Computed values

Crystal & Symmetry & System & Theory & Remark & Surface energy [J/m2] & measured \\
\hline
orthorhombic BaSi & Cmcm, no. 63 & (100)-oriented surface, 10.1 Å film & SevenNet-0 (machine-learned potential) & - & 0.43 & - \\
B2 SiRu & - & (110)-oriented surface, 8.2 Å film & PET-OMat-S (machine-learned potential) & - & 1.56 & - \\
trigonal Cu$_{2}$AlGaO$_{4}$ & P$\bar{3}$m1, no. 164 & (11$\bar{2}$0)-oriented surface, 4.4 Å film & PBE+D3(BJ) & doubtful: it includes the strain energy of another functional's geometry & 1.69 & - \\
ferroelectric LiNbO3 & R3c & (11-20) surface, 5.2 Å film & PET-MAD-S 1.6 (machine-learned potential) & - & 1.04 & - \\
rock-salt ScN & Fm-3m & (110) surface, 6.3 Å film & DFT-PBEsol & - & 2.73 & - \\
Mo & Im-3m & (111) surface, 5.4 Å film & DFT-PBE & doubtful: it includes the strain energy of another functional's geometry & 3.11 & Mo (Im-3m): mean surface energy = 1.96 J/m² (at melting point) \\
orthorhombic Pt$_{2}$Si & Pnma, no. 62 & (010)-oriented surface, 3.6 Å film & SevenNet-l3i5 (machine-learned potential) & - & 1.22 & - \\
rhombohedral ZrNbC$_{2}$ & R$\bar{3}$m, no. 166 & (11$\bar{2}$0)-oriented surface, 9.6 Å film & DFT-PBEsol & - & 3.44 & - \\
HgMgTe2 & R3m & (11-20) surface, 4.6 Å film & SevenNet-0+D3(BJ) (machine-learned potential) & - & 0.31 & - \\
anti-NiAs-type NbN & - & (10$\bar{1}$0)-oriented surface, 10.2 Å film & rev-vdW-DF2 & doubtful: it includes the strain energy of another functional's geometry & 2.60 & - \\
hexagonal FeCo$_{5}$ & P$\bar{6}$m2, no. 187 & (11$\bar{2}$0)-oriented surface, 3.7 Å film & MEAM (force field) & - & 2.18 & - \\
trigonal ordered In$_{0.5}$Ga$_{0.5}$P & P3m1, no. 156 & (11$\bar{2}$0)-oriented surface, 6.1 Å film & AM05 & doubtful: it includes the strain energy of another functional's geometry & 0.63 & - \\
trigonal NiCuAl & P3m1, no. 156 & (11$\bar{2}$0)-oriented surface, 6.7 Å film & DFT-PBE & - & 1.44 & - \\
orthorhombic PdNiSi$_{2}$ & Pmc2$_{1}$, no. 26 & (010)-oriented surface, 11.9 Å film & DFT-PBE & - & 1.70 & - \\
orthorhombic CoNi$_{2}$Al$_{2}$ & Imm2, no. 44 & (010)-oriented surface, 7.0 Å film & EAM (force field) & - & 2.38 & - \\
rock-salt NbC & Fm-3m & (001) surface, 13.3 Å film & PET-MAD-S 1.6 (machine-learned potential) & - & 1.42 & NbC (Fm-3m): mean surface energy = 2.35 J/m² \\
rutile CoF$_{2}$ & - & (100)-oriented surface, 4.6 Å film & PBE+U & doubtful: it includes the strain energy of another functional's geometry & 1.50 & - \\
CoNiGeSi & Pmn21 & (010) surface, 16.0 Å film & MACE-MPA-0 (machine-learned potential) & - & 1.68 & - \\
rhombohedral Pb$_{3}$Sn$_{2}$SSe$_{4}$ & R3m, no. 160 & (11$\bar{2}$0)-oriented surface, 4.2 Å film & DFT-PBEsol & - & 0.25 & - \\
Rh2S3 & R-3c & (0001) surface, 10.6 Å film & PET-OMAD-S+D3(BJ) (machine-learned potential) & - & 1.82 & - \\
wurtzite InP & P63mc & (11-20) surface, 6.3 Å film & DFT-r2SCAN & - & 0.70 & InP (F-43m): surface energy = 0.86 J/m² ((110) face, fracture surface energy) \\
rhombohedral AlH$_{3}$ & R$\bar{3}$c, no. 167 & (11$\bar{2}$0)-oriented surface, 9.0 Å film & PBEsol+D3(BJ) & doubtful: it includes the strain energy of another functional's geometry & 0.87 & - \\
rhombohedral InGaO$_{3}$ & R3c, no. 161 & (11$\bar{2}$0)-oriented surface, 10.5 Å film & DFT-PBEsol & - & 1.28 & - \\
löllingite (FeAs$_{2}$) & - & (100)-oriented surface, 7.9 Å film & MACE-MPA-0 (machine-learned potential) & - & 1.82 & - \\